First-principles data

r²SCAN+D4 run on Bi2MoO5Cl2 [C2/m] finished: magnetization M = 0.00 Bohr magnetons per atom
DFT (r2SCAN) run on Li4Ca4Si2S5 [R-3m] finished: magnetization M = 0.00 Bohr magnetons per atom
r²SCAN+rVV10 run on Ba4MnRh4Cu [P2/m] finished: magnetization M = 0.06 Bohr magnetons per atom
r²SCAN+rVV10 run on Hf2TeS3 [C2/m] finished: magnetization M = 0.00 Bohr magnetons per atom
DFT (r2SCAN) run on Rb2Rh4SiAs3 [P4mm] finished: magnetization M = 0.00 Bohr magnetons per atom
r²SCAN+rVV10 run on CuIn5S8 [F-43m] finished: magnetization M = 0.00 Bohr magnetons per atom
DFT (r2SCAN) run on Zn5Te4Se [P21] finished: magnetization M = 0.00 Bohr magnetons per atom
hybrid DFT (HSE06) run on LiBa2Mg2Al5N8 [P-1] finished: magnetization M = 0.00 Bohr magnetons per atom
DFT (r2SCAN) run on AcPdTl [P-62m] finished: magnetization M = 0.00 Bohr magnetons per atom
DFT (r2SCAN) run on ScAgAl3 [Cmmm] finished: magnetization M = 0.00 Bohr magnetons per atom
DFT (r2SCAN) run on Nb16N17 [Pmm2] finished: magnetization M = 0.00 Bohr magnetons per atom
r²SCAN+rVV10 run on BiSb2Te4 [R-3m] finished: magnetization M = 0.00 Bohr magnetons per atom
DFT (r2SCAN) run on MgZn4S5 [P3m1] finished: magnetization M = 0.00 Bohr magnetons per atom
DFT (r2SCAN) run on NaTa11B4Bi2 [I-4m2] finished: magnetization M = 0.00 Bohr magnetons per atom
r²SCAN+rVV10 run on RbHgI3 [P21/c] finished: magnetization M = 0.00 Bohr magnetons per atom
r²SCAN+rVV10 run on LiZn2InS4 [I-4] finished: magnetization M = 0.00 Bohr magnetons per atom
r²SCAN+rVV10 run on Hg3Zn3Se4S2 [I-42d] finished: magnetization M = 0.00 Bohr magnetons per atom
hybrid DFT (HSE06) run on BiScO4 [P4/m] finished: magnetization M = 0.00 Bohr magnetons per atom
r²SCAN+U run on pre-perovskite lead titanate finished: magnetization M = 0.00 Bohr magnetons per atom
r²SCAN+U run on ScIrV2O8 [Pnnm] finished: magnetization M = 0.00 Bohr magnetons per atom
r²SCAN+U run on CaMg14CoO16 [Pmmm] finished: magnetization M = 0.00 Bohr magnetons per atom
DFT (r2SCAN) run on MgScO(BO3) [Pnma] finished: magnetization M = 0.00 Bohr magnetons per atom
DFT (r2SCAN) run on La3Co4Si2B2Br [P4/mmm] finished: magnetization M = 0.00 Bohr magnetons per atom
r²SCAN+rVV10 run on Mg2SbCl [I-42d] finished: magnetization M = 0.00 Bohr magnetons per atom